DFT results

RbTiCdAs$_{2}$ (space group P4$_{2}$22, #93); DFT-r2SCAN (remark: the magnetic order is undecided); net spin moment 0.20 μ_B/atom
Co$_{2}$O(SO$_{4}$) (space group C2/m, #12); DFT-HSE06; calculated smallest valence-to-conduction band separation at the same k-point 3.67 eV
NiSi$_{2}$S$_{5}$ (space group P6$_{3}$/mmc, #194); r2SCAN+rVV10; V/N 19.1 Å^3/atom
SnNb$_{2}$O$_{5}$ (space group C2/m, #12); r2SCAN+rVV10; V/N 15.4 Å^3/atom
NiHfSe$_{4}$ (space group Pnma, #62); r2SCAN+rVV10; density 6.94 g cm⁻³; E$_{compound}$ − E$_{competing}$ phases 151 meV atom⁻¹; energy of cohesion 4.53 eV atom⁻¹; DOS(E$_{F}$) 0.23 per eV per atom
SrTeSe$_{2}$ (space group Aea2, #41); r2SCAN+rVV10; formation enthalpy -1.13 eV atom⁻¹
(010) YCoAl$_{4}$ surface (space group Cmcm, #63), non-spin-polarized; DFT-r2SCAN; work function φ 4.09 eV
Cr$_{2}$Mn$_{4}$GeSiC$_{2}$ (space group Amm2, #38), double counting: fixed, bands: pbesol, kelvin: 600; PBEsol+DMFT at 600 K with a fixed double counting; share of the density of states projected onto magnetic ions at the poorer gap edge in dynamical mean-field theory (0 if there is no gap or a wide band sets it) 0.00 %
SrFe4Si2P2 (space group C2/m); DFT-r2SCAN; formation enthalpy -0.35 eV atom⁻¹
GdCu$_{2}$InCr$_{8}$S$_{16}$ (space group R3m, #160); DFT-r2SCAN; density 4.20 g cm⁻³; energy of cohesion 4.25 eV atom⁻¹
Sc$_{3}$WO$_{6}$ (space group Ia$\bar{3}$, #206); r2SCAN+U; V/N 12.0 Å^3/atom
AlVO$_{2}$(BO$_{3}$) (space group Cmc2$_{1}$, #36); r2SCAN+U; V/N 9.3 Å^3/atom